{"compound": "Ru(0001)/w-Al0.67Sc0.33N(0001)/Ru(0001) junction in short circuit", "system": "8 cation planes thick, ordered alloy with zigzag chains of the rarer cation, hcp Ru strained to fit the film, abrupt single-domain model, with 1/3 N removed for each outermost cation at its top interface", "method": "PBEsol with a finer k-mesh on r2SCAN+rVV10 geometries", "remark": "not checked against measurements", "energy of the up-polarized state relative to the down-polarized state [J/m²]": 0.47}
{"compound": "4H-SiC(11-20)/SiO2 interface structure", "system": "C atom (bonded to 3 Si at 1.77 to 1.78 Å; 2.1 Å from the defect's centre; 2.0 Å into the 4H-SiC from the interface) at a Si vacancy (charge -3; spin moment 1 μB; 3.8 Å into the 4H-SiC from the interface) in a stack", "method": "PBEsol ΔSCF on HSE06 geometries", "remark": "atoms' shifts narrowly missed their lab check; one small model of the interface", "C 1s initial-state shift with respect to the average binding energy in the interior of the 4H-SiC without the defect [eV]": -2.78, "C 1s binding energy shift due to final-state effects, relative to the average inside the 4H-SiC with the defect absent [eV]": -0.03}
{"compound": "hydroxylated monoclinic HfO2 (-111) facet with 2.3 terminal OH and 2.3 μ-OH groups per nm²", "system": "surface Hf atom (bonded to 6 O, and to O of the adsorbate; 1.9 Å below the adsorbate-free surface's top heavy atom; one of 2 alike) beside intact adsorbed 2,2,6,6-tetramethyl-3,5-heptanedione (enol), coverage 0.57 per nm²", "method": "HSE06 ΔSCF on r2SCAN+rVV10 geometries", "remark": "its lab check passed, but had no case like this; at best metastable, as a reacted form is lower; less sure for a transition metal in a compound", "XPS chemical shift of Hf 4f7/2 from the substrate component [eV]": 0.16}
{"compound": "Ru(C2H5)F4(ads) on RuAl(110) with Al/Ru termination", "method": "rev-vdW-DF2", "remark": "some starts fell apart, so it may be short-lived", "shortest Ru_ads–Ru_surf distance [Å]": 2.40, "nearest-neighbour Ru_ads–Al_surf distance [Å]": 3.10, "nearest-neighbour F_ads–Al_surf distance [Å]": 1.82, "adsorbate Ru–C bond length [Å]": 2.08, "r(C–C) within the adsorbate [Å]": 1.51, "longest ruthenium-fluorine bond length in the adsorbate [Å]": 2.16}
{"compound": "a-Si3N4 with coverages of 4.3 nm⁻² for F and 4.3 nm⁻² for NH", "system": "etch step (*N)2(*NH)SiF + COF2(g) → (*N)2SiF2 + *NH(COF) (COF2 breaking the Si-N back bond (to *NH)), at the Si that starts bonded to F at 1.59, N at 1.69, N at 1.80 and N at 1.84 Å, whose 1.69 Å bond breaks, 1.16 nm² cell", "method": "RPBE//r2SCAN+rVV10", "remark": "not checked against measurements; one patch of a glass that a learned potential made; one site of one small amorphous model; the surface is metastable, as it has a lower form", "E_ads = E(surface + reactant) − E(surface) − E(reactant) [eV]": 0.08}
{"compound": "wurtzite aluminum nitride", "space_group": "P63mc", "system": "Ti–Sc complex (Ti_Al–Sc_Al), charge 0, spin 1/2, about Cs symmetry, nucleus: Al with 4 N at 1.85 to 1.90 Å, 3.19 Å from the atom with the most spin, mean of 2 alike", "method": "DD-PBE0 on HSE06 geometries", "aluminum-27 nuclear quadrupole coupling eQV_zz/h [MHz]": 2.54, "spin density integrated over the atom's Voronoi cell [electrons]": 0.004}
{"compound": "cleavage of the B-N bond of the cluster B(NH2)(OH)-NHB(NH2)2 (BN model) by water with H3PO4 participating, in aqueous media", "system": "3 further explicit waters, etchant at 1 mol/L, an alternative to the lowest path found, associative path", "method": "ωB97M-V/C-PCM//B3LYP-D4", "remark": "this method missed its lab check", "Gibbs free energy barrier at 25 °C (largest rise from the reactants or any preceding minimum) [kJ/mol]": 69.2}
{"compound": "α-cristobalite SiO2(101) slab with 4.9 single Si–OH groups per square nanometer of surface", "system": "reaction Y-O-H* + SiH(NMe2)3 → Y-O-SiH(NMe2)2* + HNMe2 (next cycle's ligand exchange; following O-H* + YCp3 → O-Y(C5H5)2* + CpH and then O-Y(C5H5)2* + H2O → O-Y(C5H5)(OH)* + CpH and then O-Y(C5H5)(OH)* + H2O → O-Y(OH)2* + CpH; the grafted Y is bonded to three O and one OH of the surface), 1.63 nm² cell", "method": "HSE06-D3(BJ)//r2SCAN+rVV10", "remark": "not checked against measurements; a surface group had already gained or lost an atom, unlike in the equation; the reference surface relaxed to a lower form; the starting fragment isn't quite the equation's", "E(pre-reaction complex) − E(surface) − E(gas-phase reactant) [eV]": -1.21, "reaction energy from separated reactants to separated products [eV]": -0.91, "reaction energy at the best site found, after byproduct desorption and relative to the separated reactants [eV]": -1.57, "energy change on going from infinitely separated reactants to surface-bound products, before any desorb [eV]": -1.20, "volatile by-product desorption energy [eV]": 0.28}
{"compound": "surface reaction CCO(ads) → CO(ads) + C(ads) on oxygen-covered Mo(321) (18.9 O atoms/nm²)", "system": "1.11 nm² cell", "method": "optB88-vdW//rev-vdW-DF2", "remark": "not checked against measurements; the surface itself rearranges; the layer rearranges into a lower form than its reference; an adsorbed state may be short-lived; the layer rearranges into a higher form than its reference, and a lower one may exist; the layer has a lower arrangement that the search missed; may include a further rebuilding of the surface", "surface reaction energy ΔE, each adsorbate in its own cell [eV]": -2.32}
{"compound": "wurtzite gallium nitride", "space_group": "P63mc", "system": "vacancy–Mn complex (V_N–Mn_Ga), charge +3, spin 2, about Cs symmetry, nucleus: Ga with 4 N at 1.92 to 1.98 Å, 2.97 Å from the atom with the most spin, mean of 2 alike", "method": "PBEsol on HSE06 geometries", "remark": "the isotropic part lacks core polarization", "isotropic hyperfine parameter a(⁶⁹Ga) [MHz]": 14.1, "b(⁶⁹Ga) (axial hf term, A∥ = a + 2b) [MHz]": 1.55}
{"compound": "layered hexagonal phase of AlN containing gallium at 12.5% and lanthanum at 12.5% of the cation sites, constrained to stay flat", "system": "stress-free, one quasi-random Al36Ga6La6N48 cell", "method": "PBEsol", "remark": "not checked against measurements", "energy relative to the wurtzite phase [meV per formula unit]": 264.9}
{"compound": "(111)-oriented Si with 100% of its top-layer atoms carrying one OH apiece", "system": "etch step (*Si)3Si(OH) + HF(g) + HF(g) → (*Si)2SiF(OH) + *SiH + HF(g) (HF breaking the Si-Si back bond, with a second HF as the proton's relay), 1.15 nm² cell", "method": "transition-state theory on HSE06-D3(BJ)//r2SCAN+rVV10 with a ωB97M-V cluster correction", "remark": "r2SCAN+rVV10 missed its lab check on barriers", "decadic logarithm of the barrier-crossing rate constant in s⁻¹ from the adsorbed state at 25 °C": -23.1, "decadic logarithm of the barrier-crossing rate constant in s⁻¹ from the adsorbed state at 250 °C": -7.1, "decadic logarithm of the barrier-crossing rate constant in s⁻¹ from the adsorbed state at 600 °C": 1.6}
{"compound": "bixbyite-structure In2O3(111) fluorinated to 3.4 F per nm²", "system": "ligand transfer F* + GaCl3 → Cl* + GaFCl2, which hands Cl to a top In atom (originally bonded to 3 O and 3 F), 1.78 nm² cell", "method": "transition-state theory on HSE06-D3(BJ)//r2SCAN+rVV10", "remark": "r2SCAN+rVV10 missed its lab check on barriers; a higher saddle may lie on the way; the products lie above the transition state; the reagent may bind far more strongly at the surface's O", "common logarithm of the elementary-step rate constant in s⁻¹ at 150 °C, referenced to the adsorbed state": -2.6, "common logarithm of the elementary-step rate constant in s⁻¹ at 250 °C, referenced to the adsorbed state": 0.2, "common logarithm of the elementary-step rate constant in s⁻¹ at 350 °C, referenced to the adsorbed state": 2.1}
{"compound": "the reaction Ru(cymene)(tmm)* → Ru(CH2C(CH)CH2)(cymene)* + H* on Ru(0001) precovered with 10.1 H per nm²", "system": "1.59 nm² cell, cymene: p-cymene, tmm: trimethylenemethane", "method": "rev-vdW-DF2", "remark": "this method missed its lab check on clean surfaces' barriers; the search may have missed a lower arrangement of the layer", "intrinsic activation energy of the surface step, from the adsorbed reactant [eV]": 0.31}
{"compound": "the transition state of the gas-phase ligand exchange Hf(N(CH3)2)3Cp + SiH2Cl2 → Hf(N(CH3)2)2CpCl + SiH2ClN(CH3)2", "system": "singlet path", "method": "ωB97X-D3(BJ)", "magnitude of ν_imag [1/cm]": 80, "hafnium–silicon interatomic distance for the additional bond joining the reactants [Å]": 2.96, "Hf-Si MBO (additional reactant–reactant bond)": 0.21, "hafnium–hydrogen interatomic distance for the additional bond joining the reactants [Å]": 2.08, "Hf-H MBO (additional reactant–reactant bond)": 0.34, "Σq_Hirshfeld (atoms of reactant 1) [e]": 0.15}
{"compound": "Σ3 (111)[1-10] symmetric tilt grain boundary in fluorite NiSi2", "system": "pulled along its normal at 0 K with the lateral lattice held, 30-site bicrystal 3.8 Å across at its narrowest with boundaries 16 Å apart, 450 eV cutoff, strain counted from the clean bicrystal's length, tension positive", "method": "r2SCAN", "remark": "not fully relaxed", "normal traction at 9.75% strain [GPa]": 7.2, "normal traction at 10.5% strain [GPa]": 10.0, "normal traction at 12% strain [GPa]": 8.1}